Calculated properties

B6CeCo12 [R-3m]; DFT-PBEsol; lattice constant a 9.311 Å; lattice constant c 7.295 Å [lab value: a = 9.479 Å (SrNi12B6 type, 298 K)]
cubic O3SrTi, point defect Ni_{Ti}, 7.14% Ni doping; hybrid DFT (HSE06); lattice constant a 3.884 Å; mean distance from the doped site to its 6 nearest neighbours 1.887 Å; change in volume per atom -0.829 %
LaFeSn3 [I4mm], Ni substituting for Fe, 1 in 5; DFT (r2SCAN); lattice constant a 4.696 Å; lattice constant c 10.86 Å; mean distance from the doped site to its 5 nearest neighbours 2.512 Å; change in volume per atom -0.080 %
CsBiO2 [C2/c], Pb substituting for Bi, 1 in 8; hybrid DFT (HSE06); lattice constant a 8.395 Å; lattice constant b 9.683 Å; lattice constant c 5.999 Å; mean distance from the doped site to its 4 nearest neighbours 2.213 Å; change in volume per atom 0.347 %